First-principles data

Task: estimate the DD-PBE0 on HSE06 geometries result for a defect pair of titanium substituting for aluminum and magnesium substituting for aluminum in w-aluminum nitride (charge -1, spin 1/2, about Cs symmetry, nucleus: Al with 4 N at 1.87 to 1.91 Å, 3.18 Å from the atom with the most spin, mean of 2 alike) (remark: the isotropic part lacks core polarization).
Answer: ²⁷Al isotropic hyperfine coupling constant 9.55 MHz and ²⁷Al anisotropic hyperfine constant b (A∥ = a + 2b) 0.95 MHz